compound & symmetry & case & method & V/N [Å^3/atom] \\
\hline
AgAl7 & Pmmm & - & r²SCAN & 16 \\
Ni2AgZn & Fm-3m & at 16 GPa & SCAN+rVV10 & 12 \\
BaCaLaNbO6 & I-4 & - & r²SCAN & 15 \\
MgHf4InN2 & P-6m2 & - & GGA-PBEsol & 17 \\